Computed values

| Formula | Symmetry | System | Functional | Result |
|---|---|---|---|---|
| MgPdIn | F-43m | - | DFT-PBEsol | net spin moment 0.00 Bohr magnetons per atom |
| aluminium trifluoride | P-1 | - | r2SCAN, with faces that a learned potential relaxed and DFT didn't | formation energy of a 5 nm nanoparticle from MLIP-relaxed slabs (no DFT relaxation) -3.757 eV/atom |
| LiMgAs | F-43m | - | DFT-r2SCAN | shear modulus G 41 GPa; E-modulus 97 GPa |
| SrCa<sub>3</sub>Ni<sub>13</sub> | R3m | - | DFT-r2SCAN | shear modulus G 49 GPa; E-modulus 128 GPa |
| LaCoSb<sub>2</sub> | P4/nmm | - | DFT-r2SCAN | ρ<sub>calc</sub> 7.39 g/cm³; E<sub>compound</sub> − E<sub>competing</sub> phases 85 meV/atom; E<sub>coh</sub> 4.17 eV/atom; electronic DOS g(E<sub>F</sub>) 0.42 per eV per atom |
| quartz-type germanium(IV) oxide | - | Ga substitutional on Ge (Ga<sub>Ge</sub>) | r2SCAN, against HSE06's band edges | Ga acceptor level above the valence band maximum 2.24 eV; depth of the deepest CTL from the closest band edge 2.24 eV |
| Ti<sub>2</sub>Fe<sub>3</sub>Si | P6<sub>3</sub>/mmc | - | DFT-r2SCAN | volume per atom 12.9 Å³/atom |
| Pt<sub>2</sub>AuAl | P4/nmm | - | DFT-r2SCAN | formation energy per atom -0.66 eV/atom |